| crystal | space group | method | migration barrier for interstitial Cu along the easiest path [eV] |
|---|---|---|---|
| TbNaO2 | R-3m, rhombohedral | r2SCAN (on a learned potential's structures, which DFT didn't relax again where its forces were small, with any size correction from that potential's own relaxations) | 0.407 |
| GePN3 | P21 | r2SCAN (on a learned potential's structures, which DFT didn't relax again where its forces were small, with any size correction from that potential's own relaxations) | 0.396 |